Computed values

formula & symmetry & case & theory & result \\
\hline
CH$_{6}$ClN$_{2}$NaO$_{2}$ & Pmn2$_{1}$, No. 31 & - & r²SCAN+rVV10 shifted to the HSE06 gap & onset of direct absorption at 1 per μm 7.13 eV; computed onset above band gap 0.56 eV; onset of direct absorption at 10 per μm 7.46 eV; direct absorption at 589 nm 0.00 per μm; efficiency of an ideal solar cell 0.5 μm thick by direct absorption 0.0 % \\
Ba$_{3}$Sr$_{3}$Sb$_{4}$As$_{2}$ & P$\bar{6}$2m, No. 189 & 121Sb Mössbauer parameters & r²SCAN+rVV10 & isomer shift against InSb (Sb) 0.35 mm/s; quadrupole coupling (Sb) -21.37 mm/s; field gradient Vzz (Sb) 48.7 ×10²¹ V/m²; field gradient's asymmetry (Sb) 0.00 \\